Formula	Symmetry	System	Method	Remark	Result
NbRhSb	F-43m	(110) surface, 6.5 Å film	PBEsol+DMFT	-	maximum long-time d-shell magnetic moment in the paramagnetic phase 0.327 Bohr magnetons; maximum short-time (τ = 0) d-shell moment 1.813 Bohr magnetons; quasiparticle mass renormalization 1.245
ordered In0.4Ga0.6P0.2As0.8 (100) surface	Imm2	slab thickness = 8.2 Å	HSEsol	doubtful: it includes the strain energy of another functional's geometry	γ_surf 0.68 J/m²
Ca3Mg4 (0001) surface	P6_3/m	slab thickness = 8.2 Å	rMS-RPBEl	doubtful: it includes the strain energy of another functional's geometry	γ_surf 0.50 J/m²
Hf4VC5 (001) surface	I4/mmm	slab thickness = 11.2 Å	r²SCAN	-	work function Φ 3.92 eV
barium hexafluoronickelate(IV) (BaNiF6)	R-3m	(11-20) slab, slab thickness = 11.0 Å	r²SCAN	-	ionization potential 8.96 eV
Au3Ag2	P4/m	(110) surface, 18.0 Å film	PBEsol	-	calculated band-gap energy 0.00 eV
Hf4VN4	I4/m	(110) surface, 4.9 Å film	HSE06	-	work function Φ 2.84 eV
TiPt3S3Se5	Cm	substitutional Bi on the Se site (site 5 of 5), on 1 of 10 sublattice sites	r2SCAN+D3(BJ)-ATM	-	substitution energy 0.87 eV
karelianite (vanadium sesquioxide)	-	substitutional H on the O site, on 1 of 24 sublattice sites	HSE06	-	total spin moment ms of the cell 33 Bohr magnetons; largest local magnetic moment (spin contribution) 1.795 Bohr magnetons
Sr2AuBi	P4/mmm	neutral Au vacancy, supercell of 32 atoms	r²SCAN	-	average nearest-neighbor outward relaxation at the defect site 0.109 angstrom; largest displacement of a host atom 0.347 angstrom
LaRh3Ga2	P6/mmm	neutral La vacancy, 36-atom supercell, elemental reference states	HSE06	doubtful: it includes the strain energy of another functional's geometry	E_form 3.97 eV
InGa6Sb7	Cm	neutral In on the Ga site (site 5 of 6), 42-atom supercell, elemental reference states	PBEsol	doubtful: it relaxed to a cell whose proportions differ from the given one's by over 8%	E_form 0.16 eV